Calculated properties

| compound | case | method | remark | result |
|---|---|---|---|---|
| Sn-substituted Pca2₁ ZrO2, 6.25% of cation sites | (001) film, in-plane biaxial strain 0%, a single quasi-random Zr30Sn2O64 configuration | r2SCAN meta-GGA | not checked against measurements | lattice constant a 5.297 Å; lattice constant b 5.068 Å; lattice constant c 5.100 Å |
| non-crystalline In-Ga oxide of metal composition In:Ga = 2:1 | O atom (bonded to 4 In at 2.11 to 2.18 Å) (the lower in coupling of 2 such), non-defective cell, melt-quench realization 5 | LAK on r2SCAN geometries | such values missed their lab check; a learned potential made the glass | quadrupole coupling C_Q of ¹⁷O 2.00 MHz |